{"formula": "Li5Si", "sg": "P-62m, hexagonal", "xc": "r2SCAN", "D_calc [g/cm³]": 1.097, "mean nearest-neighbor separation [Å]": 2.658, "unit-cell edge length a [Å]": 4.897, "unit-cell edge length c [Å]": 4.577, "avg. NN distance at the Li site (12 neighbors) [Å]": 2.834}